Task: estimate the HISS result for an N vacancy near the interface of Si3N4 on the polar faces of Al0.25Ga0.75N (3.7 Å into the amorphous Si3N4 from interface 2, the N face, (000-1), of Al0.25Ga0.75N against Si3N4, at a site bonded to 3 Si, Fermi level at the VBM of Al0.25Ga0.75N, against N2 molecules) (remark: one site in one model; includes a wider rearrangement of the stack; not converged with the cell's size; not checked against measurements).
Answer: ΔEf, charge state -1 3.73 eV

Q: What does r2SCAN+rVV10 give for wurtzite AlN with hafnium substituted on 12.5% of cation sites and a compensating cation-vacancy concentration of 4.17% of cation sites (stress-free, one quasi-random Al40Hf6N48 cell)?
A: The Al effective coordination number is 4.0, the average bond distance of Al to its bonded neighbors is 1.895 Å, the Hf effective coordination number is 4.1, the average bond distance of Hf to its bonded neighbors is 2.053 Å, the N effective coordination number is 3.7 and the average bond distance of N to its bonded neighbors is 1.907 Å.

Task: estimate the rev-vdW-DF2 result for the dissociation of adsorbed RuO2 into adsorbed RuO and O on I-precovered Ru(0001) (5.9 I atoms per nm²) (1.02 nm² cell) (remark: the barrier may be too high, as the path starts above the reactants' lowest state).
Answer: dTS(Ru-O), breaking bond 2.24 Å, absolute value of the transition-state imaginary frequency, frozen slab 70 cm⁻¹, net adsorbate charge at the transition state from Bader analysis -1.17 e and zero-point energy correction to the forward activation energy -0.03 eV

Task: estimate the RPBE//rev-vdW-DF2 result for SiH(ads) on CoSi(100), mixed Co–Si termination (1.17 nm² cell) (remark: not checked against measurements).
Answer: ΔEf per adsorbate at 0.9 nm^-2 vs. SiH4(g) and H2(g), mean -0.12 eV, ΔEf per adsorbate at 2.6 nm^-2 vs. SiH4(g) and H2(g), mean -0.43 eV, ΔEf per adsorbate at 5.1 nm^-2 vs. SiH4(g) and H2(g), mean -0.42 eV, ΔEf per adsorbate at 7.7 nm^-2 vs. SiH4(g) and H2(g), mean -0.38 eV, ΔEf per adsorbate at 10.2 nm^-2 vs. SiH4(g) and H2(g), mean -0.28 eV and ΔEf per adsorbate at 12.8 nm^-2 vs. SiH4(g) and H2(g), mean -0.12 eV

Task: estimate the r2SCAN+rVV10//rev-vdW-DF2 result for the SiHI3_ads → SiI3_ads + H_ads step on the Ru/Si-terminated surface of CsCl-type RuSi(110) (remark: not checked against measurements).
Answer: reaction energy at infinite separation of the adsorbed species -1.51 eV

Task: estimate the ωB97M-V//r2SCAN+rVV10 result for tricarbonyl(cycloheptatriene)molybdenum adsorbed on a full inhibitor layer of butanal (bound by butanal → C4H8O*; 0.9 per nm²) on amorphous Si3N4 with 4.3 NH2 and 4.3 NH per nm² (1.16 nm² cell) (remark: not checked against measurements; one patch of a glass that a learned potential made; the slab has a lower form).
Answer: energy of molecular adsorption, with negative values meaning bound -0.98 eV

Q: What does HSE06 on r2SCAN geometries give for a Ga atom (bonded to 4 O; 3.88 Å from the defect) at an O vacancy (charge 0; the missing O was bonded to 1 In, 2 Ga and 1 Zn; nearest metals Ga at 1.6 Å, In at 2.1 Å, Ga at 2.2 Å, Zn at 2.5 Å and Ga at 2.9 Å) in amorphous InGaZnO4 with a low mass density of 4.75 g cm⁻³ (remark: such values missed their lab check; a learned potential made the glass)?
A: The gallium-71 quadrupolar coupling C_Q is 9.0 MHz.

Q: What does HSE06-D3//r2SCAN+rVV10 give for SF6 adsorbed on the α-cristobalite SiO2 (101) surface (4.9 single silanols nm⁻²) (coverage 0.61 per nm², intact) (remark: the same calculation in r2SCAN+rVV10 missed its lab check)?
A: The binding energy to the surface (negative if bound) is -0.25 eV.